DFT results

V2CuC (space group P63/mmc) by r²SCAN => bulk modulus 188 GPa
technetium manganese germanide TcMn4Ge3 (space group P-31m) by r²SCAN => bulk modulus 125 GPa
bismuth copper oxide BiCu2O4 (space group I4_1/a) by r2SCAN+U => bulk modulus 156 GPa
Pt3BiSbSe2 (space group C2/m) by r²SCAN => bulk modulus 79 GPa
barium manganese oxide Ba6Mn5O16 (space group Cmce) by r2SCAN+U => bulk modulus 100 GPa
Y2Pt9Ge3 (space group C2/c) by r²SCAN => bulk modulus 185 GPa
ScZrCN (space group R3m) by r²SCAN => bulk modulus 213 GPa
bismuth telluride Bi8Te9 (space group R-3m) by r2SCAN+rVV10 => bulk modulus 32 GPa
manganese aluminum carbide Mn3AlC (space group Pm-3m) by r²SCAN => bulk modulus 116 GPa
ThAl3 intermetallic (space group P6_3/mmc) by GGA-PBEsol => bulk modulus 91 GPa
scandium arsenide Sc4As3 (space group I-43d) by r²SCAN => bulk modulus 91 GPa
Cu12VAs3S16 (space group R3c) by r²SCAN => bulk modulus 69 GPa
In2Se2S (space group R3m) by r²SCAN => bulk modulus 26 GPa
Sc3S (space group Cmcm) by r²SCAN => bulk modulus 75 GPa
scandium iron germanide Sc4Fe4Ge7 (space group I4/mmm) by r²SCAN => bulk modulus 111 GPa
TlTiSbO6 (space group P312) by r²SCAN => bulk modulus 153 GPa
Ag2Te4O11 (space group P-1) by r²SCAN => bulk modulus 92 GPa
enargite (Cu3AsS4) by GGA-PBEsol => bulk modulus 86 GPa
Sc5CuIn3 intermetallic (space group P6_3/mcm) by r2SCAN+rVV10 => bulk modulus 75 GPa
La2BiTe (space group I41/amd) by r2SCAN+rVV10 => bulk modulus 57 GPa
terbium cobalt carbide Tb4Co2C3 (space group P2/m) by r²SCAN => bulk modulus 96 GPa
nickel manganese germanide Ni2MnGe (space group I4/mmm) by r²SCAN => bulk modulus 166 GPa
scandium indium sulfide Sc3InS6 (space group R3) by r²SCAN => bulk modulus 86 GPa
Hf3Zr3N (space group Fd-3m) by r²SCAN => bulk modulus 114 GPa